Simulation summary

crystal; symmetry; functional; remark; mixing enthalpy with respect to F-43m SiC and F-43m SnC [meV per atom]
SnSiC2; P-4m2; rSCAN; doubtful: it includes the strain energy of another functional's geometry; 112.3